Calculated properties

aqueous-phase [Pt(CH2N5)2(H2O)2], square planar, singlet, ligand bound by 2 ring N; ligand, in any protonation state: 5-aminotetrazolate
functional: ωB97M-V/SMD//B3LYP-D4 with no outer waters
Pt–ligand Wiberg bond order (ring N donor): 0.51
Pt–O(H2O) WBI: 0.31